compound; case; method; remark; energy above the polar Pca2_1 film [meV per formula unit]
t-phase HfO2 (space group P42/nmc); clamped to the polar phase's (101) plane at -2% biaxial strain, in its own lowest orientation; r2SCAN; the same calculation in r2SCAN+rVV10 missed its lab check; 83.8